{"compound": "Si monovacancy near the interface between SiO2 and Si(111)", "system": "1.5 Å into the Si from interface 2, at a site bonded to 4 Si", "method": "r²SCAN", "remark": "one site in one model; shallow levels aren't counted; includes a wider rearrangement of the stack", "q for all EF within the Si band gap [e]": 0.00}
{"compound": "a regular Si atom (as a self-trapping site) near the interface of HfO2/SiO2 on Si(001) (model 2)", "system": "0.5 Å into the amorphous HfO2 from interface 2, the first interface of SiO2 with HfO2, at a site bonded to 4 O", "method": "r²SCAN", "remark": "one site in one model; shallow levels aren't counted", "q for all EF within the Si band gap [e]": 0.00}